DFT results

LAK predicts that HfIr$_{5}$In$_{4}$ (No. 123) (remark: doubtful: it includes the strain energy of another functional's geometry) has an enthalpy of formation of -0.4 eV per atom.
PBEsol gives SmMn$_{2}$Sn$_{2}$ (No. 139) (remark: not the ground state) a net magnetic moment μ of 2.4 Bohr magnetons per atom.
r2SCAN predicts that BaCaPBr (No. 166) has an electron band mass of 0.72 mₑ.
PBEsol gives Mg$_{2}$CdHg$_{2}$Te$_{5}$ (No. 20) an enthalpy of formation of -0.5 eV per atom.
DD-RSH-CAM gives Mg$_{6}$S$_{5}$Se (No. 12) a computed bandgap energy of 3.9 eV.
PBEsol predicts that Lu$_{2}$O (No. 164) has a Debye characteristic temperature from elastic data of 273.8 K.
PET-MAD-S 1.6 (machine-learned potential) predicts that WGaBr$_{6}$ (No. 216) has a softest optical mode frequency at q = 0 (negative if unstable) of -71.47 1/cm.
MACE-MPA-0 (machine-learned potential) predicts that HfPdPtAl (No. 216) has a softest optical mode frequency at q = 0 (negative if unstable) of 66.18 1/cm.
mTASK predicts that CsZnP (No. 187) has an electron band mass of 0.39 mₑ.
r2SCAN+rVV10 gives C8H6N2O2S4 (P-1) (at 0.5 GPa) a harmonic mean of the directional hole effective masses of 0.819 mₑ.
r2SCAN gives RhMnNi$_{2}$Se$_{8}$ (No. 12) (remark: not the ground state) a net magnetic moment μ of 0.2 Bohr magnetons per atom.
r2SCAN predicts that iridium monosilicide (No. 194) has a single-crystal elastic constant C13 of 150.8 GPa, a single-crystal elastic constant C33 of 535.7 GPa, a single-crystal elastic constant C44 of 134.8 GPa, a Poisson's ratio ν$_{H}$ in the Hill approximation of 0.334, a longitudinal wave speed c$_{L}$ in a polycrystal of 5.349 km/s and a shear sound speed (polycrystalline) of 2.669 km/s.